DFT results

an Al2GaN4Y(010) slab (C2/m, no. 12) (thickness t = 7.7 Å) was studied in r2SCAN, where its conduction band minimum below the vacuum level equals 4.12 eV.